First-principles data

compound, space group, system, functional, surface energy [J/m²]
TaAl(11-20) surface, "R-3m, rhombohedral", 8.8 Å film, EAM (force field), 1.61